Simulation summary

Compound  Case  Method  Remark  Quadrupole coupling C_Q of ⁷¹Ga [MHz]
non-crystalline InGaZnO$_4$  Ga atom (bonded to 5 O; 3.66 Å from the defect) at an O vacancy (charge +2; the missing O was bonded to 1 In, 1 Ga and 1 Zn; nearest metals In at 2.1 Å, Zn at 2.2 Å, Ga at 2.4 Å, Zn at 2.9 Å and Zn at 3.0 Å)  LAK on r2SCAN geometries  such values missed their lab check; a learned potential made the glass; the sign means little, as η is near 1  -17.1